Calculated properties

monoclinic Sn₄AsTe₂S [P2/m, #10], neutral Sn vacancy (VSn) (next to 1 As, 2 S and 3 Te), 32 atoms per supercell by r2SCAN => electronic density of states near the Fermi level (within about 0.4 eV) 0.408 states/eV per atom